amorphous In-Ga-Zn oxide (In:Ga:Zn = 10:1:1), In atom (neighbours O at 2.07, 2.09, 2.12, 2.18 and 2.22 Å; nearest metal Zn at 3.30 Å; 2.28 Å from the defect) at an O vacancy (charge +2; the missing O was bonded to 3 In and 1 Zn; nearest metals Zn at 2.1 Å, In at 2.2 Å, In at 2.3 Å, In at 2.3 Å and Ga at 3.4 Å) by r2SCAN ΔSCF (remark: not checked against measurements; a learned potential made the glass; without the cell's charged background, about 0.2 eV higher per unit of positive charge) -> In 3d core-level binding energy shift relative to the In average in the defect-free film 0.25 eV
amorphous In-Ga-Zn-O (In:Ga:Zn = 4:1:1), In atom (neighbours O at 2.05, 2.09, 2.14 and 2.20 Å; H at 1.85 Å; nearest metal In at 3.08 Å; 1.85 Å from the defect) at interstitial H (charge -1; as H on metal; nearest metals In at 1.9 Å, In at 2.1 Å, In at 2.9 Å, In at 3.0 Å and Zn at 3.4 Å) by r2SCAN ΔSCF (remark: not checked against measurements; a learned potential made the glass; usually not the lowest form at this charge; without the cell's charged background, about 0.2 eV higher per unit of positive charge) -> In 3d core-level binding energy shift relative to the In average in the defect-free film -0.08 eV
amorphous InGaZnO4, In atom (neighbours O at 2.08, 2.14, 2.21, 2.26 and 2.28 Å; H at 1.89 Å; nearest metal Zn at 3.02 Å; 1.89 Å from the defect) at an O vacancy holding two H (charge 0; as two H on metals; the missing O was bonded to 3 In and 1 Zn; nearest metals Zn at 1.9 Å, In at 2.2 Å, In at 2.2 Å, In at 2.3 Å and Zn at 3.0 Å) by HSE06 ΔSCF on r2SCAN geometries (remark: not checked against measurements; a learned potential made the glass) -> In 3d core-level binding energy shift relative to the In average in the defect-free film -0.09 eV
amorphous In-Zn oxide (In:Zn = 1:1), In atom (with a share of the trapped electrons; neighbours O at 2.06, 2.15 and 2.17 Å; nearest metal In at 2.78 Å; 2.25 Å from the defect) at interstitial H (charge -1; as a hydroxyl; nearest metals In at 2.3 Å, In at 2.7 Å, Zn at 2.8 Å, In at 2.8 Å and Zn at 3.0 Å) by r2SCAN ΔSCF (remark: not checked against measurements; a learned potential made the glass; it may ionize in a larger cell; metals trap two of the electrons, and in HSE06 such forms are almost never as stable as charge +1; includes a lasting rearrangement of the glass; without the cell's charged background, about 0.2 eV higher per unit of positive charge) -> In 3d core-level binding energy shift relative to the In average in the defect-free film -0.19 eV
amorphous Al2O3 film on amorphous InGaZnO4, In atom (bonded to 6 O at 2.07 to 2.36 Å; 2.8 Å from the defect's centre; 0.5 Å into the amorphous Al2O3 from the interface) at an O vacancy with added N (charge +3; spin moment 2 μB; 2.2 Å into the amorphous Al2O3 from the interface) in a stack by HSE06 ΔSCF (remark: atoms' shifts narrowly missed their lab check; one small model of the interface; the mean of any spin-split line; includes a wider rearrangement of the stack; atoms move off their sites) -> EB(In 3d, with defect) − EB(In 3d, same atom without defect) 1.24 eV
glassy In2O3, In atom (with a share of the trapped electrons; neighbours O at 2.18, 2.19, 2.20 and 2.25 Å; nearest metal In at 3.04 Å; 2.29 Å from the defect) at interstitial H (charge -1; as a hydroxyl; nearest metals In at 2.3 Å, In at 2.6 Å, In at 2.7 Å, In at 2.8 Å and In at 3.0 Å) by LAK ΔSCF on r2SCAN geometries (remark: not checked against measurements; a learned potential made the glass; it may ionize in a larger cell; metals trap two of the electrons, and in HSE06 such forms are almost never as stable as charge +1; includes a lasting rearrangement of the glass; without the cell's charged background, about 0.2 eV higher per unit of positive charge) -> In 3d core-level binding energy shift relative to the In average in the defect-free film 0.05 eV
amorphous In-Ga-Zn-O (In:Ga:Zn = 3:1:2), nearest metal to an H on metal at an O vacancy holding two H (charge 0) by r2SCAN ΔSCF (remark: not checked against measurements; a learned potential made the glass; some sites include a lasting rearrangement of the glass) -> mean In 3d core-level binding-energy shift over 5 In sites (relative to the In mean in the defect-free film) 0.04 eV, lower end of the range of In 3d binding-energy shifts ΔEb at 5 In sites (zero at the In mean of the film without defects) -0.19 eV, XPS binding-energy shift of In 3d from the indium average in the defect-free film (highest value among 5 sites where the probed atom is In) 0.22 eV, intersite spread in the chemical shift of the In 3d photoelectron binding energy (1σ, restricted to the 5 sites where that atom is In) 0.17 eV
amorphous indium gallium oxide with an atomic In:Ga ratio of 3:1, In atom (with a share of the trapped electrons; neighbours O at 2.20, 2.22, 2.32 and 2.45 Å; nearest metal In at 3.05 Å; 3.1 Å from the defect) at interstitial H (charge -1; as a hydroxyl; nearest metals In at 2.6 Å, Ga at 2.6 Å, In at 2.8 Å, In at 2.8 Å and In at 3.1 Å) by LAK ΔSCF on r2SCAN geometries (remark: not checked against measurements; a learned potential made the glass; it may ionize in a larger cell; metals trap two of the electrons, and in HSE06 such forms are almost never as stable as charge +1; includes a lasting rearrangement of the glass; without the cell's charged background, about 0.2 eV higher per unit of positive charge) -> In 3d core-level binding energy shift relative to the In average in the defect-free film -0.72 eV
amorphous In-Ga-Zn-O (In:Ga:Zn = 2:1:1), In atom (with a share of the trapped electrons; neighbours O at 2.10, 2.27 and 2.53 Å; nearest metal Zn at 2.60 Å; 3.08 Å from the defect) at interstitial H (charge -1; as a hydroxyl; nearest metals In at 2.6 Å, In at 2.6 Å, Ga at 2.6 Å, In at 3.0 Å and In at 3.1 Å) by LAK ΔSCF on r2SCAN geometries (remark: not checked against measurements; a learned potential made the glass; it may ionize in a larger cell; metals trap two of the electrons, and in HSE06 such forms are almost never as stable as charge +1; includes a lasting rearrangement of the glass; without the cell's charged background, about 0.2 eV higher per unit of positive charge) -> In 3d core-level binding energy shift relative to the In average in the defect-free film -0.49 eV
amorphous In-Ga-Zn oxide (In:Ga:Zn = 2:1:3), In atom (with a share of the trapped electrons; neighbours O at 2.20, 2.28 and 2.34 Å; nearest metal Ga at 3.21 Å; 1.92 Å from the defect) at an O vacancy (charge 0; the missing O was bonded to 2 In, 1 Ga and 1 Zn; nearest metals In at 1.9 Å, In at 2.2 Å, Ga at 2.4 Å, Zn at 3.0 Å and Zn at 3.4 Å) by LAK ΔSCF on r2SCAN geometries (remark: not checked against measurements; a learned potential made the glass; includes a lasting rearrangement of the glass) -> In 3d core-level binding energy shift relative to the In average in the defect-free film -0.40 eV
amorphous In-Ga-Zn oxide (In:Ga:Zn = 1:2:1), In atom (with a share of the trapped electrons; neighbours O at 2.07, 2.11, 2.20, 2.23 and 2.32 Å; nearest metal In at 2.76 Å; 2.04 Å from the defect) at an O vacancy (charge 0; the missing O was bonded to 3 In; nearest metals In at 1.8 Å, In at 2.0 Å, In at 2.6 Å, Ga at 3.4 Å and Ga at 4.0 Å) by LAK ΔSCF on r2SCAN geometries (remark: not checked against measurements; a learned potential made the glass; includes a lasting rearrangement of the glass) -> In 3d core-level binding energy shift relative to the In average in the defect-free film -1.00 eV
amorphous In-Ga-Zn-O (In:Ga:Zn = 3:2:1), In atom (with a share of the trapped electrons; neighbours O at 2.10, 2.25, 2.33 and 2.40 Å; nearest metal In at 2.82 Å; 2.94 Å from the defect) at interstitial H (charge -1; as a hydroxyl; nearest metals In at 2.6 Å, In at 2.7 Å, In at 2.9 Å, In at 2.9 Å and Ga at 3.2 Å) by HSE06 ΔSCF on r2SCAN geometries (remark: not checked against measurements; a learned potential made the glass; it may ionize in a larger cell; metals trap two of the electrons, and in HSE06 such forms are almost never as stable as charge +1; without the cell's charged background, about 0.2 eV higher per unit of positive charge) -> In 3d core-level binding energy shift relative to the In average in the defect-free film -0.25 eV
amorphous Al2O3 film on amorphous InGaZn4O7, In atom (bonded to 5 O at 2.04 to 2.50 Å; 4.6 Å into the amorphous InGaZn4O7 from the interface) in a stack by PBEsol ΔSCF on HSE06 geometries (remark: atoms' shifts narrowly missed their lab check; one small model of the interface) -> In 3d core-level shift with respect to the mean binding energy in the a-InGaZn4O7 interior 0.37 eV, initial-state In 3d CLS (vs. a-InGaZn4O7 interior average) 0.38 eV, final-state contribution to the In 3d core-level shift relative to the mean line inside the amorphous InGaZn4O7 -0.01 eV
amorphous HfO2 film on amorphous In2O3, In atom (bonded to 4 O at 2.06 to 2.31 Å and 1 N at 2.13 Å; bonded to the added N; 2.4 Å into the amorphous In2O3 from the interface) at an O vacancy with added NH (charge +2; 1.3 Å into the amorphous In2O3 from the interface) in a stack by r2SCAN ΔSCF on HSE06 geometries (remark: atoms' shifts narrowly missed their lab check; one small model of the interface; includes a wider rearrangement of the stack) -> EB(In 3d, with defect) − EB(In 3d, same atom without defect) 0.20 eV
amorphous In-Ga oxide (In:Ga = 1:2), In atom (neighbours O at 2.14, 2.14, 2.18, 2.34, 2.59 and 2.60 Å; H at 1.90 Å; nearest metal In at 3.09 Å; 1.9 Å from the defect) at an O vacancy holding one H (charge +1; as H on metal; the missing O was bonded to 4 In; nearest metals In at 2.1 Å, In at 2.2 Å, In at 2.3 Å, Ga at 3.3 Å and In at 3.6 Å) by LAK ΔSCF on r2SCAN geometries (remark: not checked against measurements; a learned potential made the glass; without the cell's charged background, about 0.2 eV higher per unit of positive charge) -> In 3d core-level binding energy shift relative to the In average in the defect-free film 0.67 eV
amorphous In-Ga-Zn oxide (In:Ga:Zn = 1:1:4), In atom (with a share of the trapped electrons; neighbours O at 2.16, 2.24 and 2.33 Å; nearest metal Zn at 2.65 Å; 4.11 Å from the defect) at an O vacancy holding one H (charge -1; as H on metal; the missing O was bonded to 1 Ga and 3 Zn; nearest metals Ga at 1.7 Å, Zn at 2.0 Å, Zn at 2.5 Å, Zn at 2.6 Å and Zn at 3.3 Å) by LAK ΔSCF on r2SCAN geometries (remark: not checked against measurements; a learned potential made the glass; it may ionize in a larger cell; metals trap two of the electrons, and in HSE06 such forms are almost never as stable as charge +1; includes a lasting rearrangement of the glass; without the cell's charged background, about 0.2 eV higher per unit of positive charge) -> In 3d core-level binding energy shift relative to the In average in the defect-free film -0.31 eV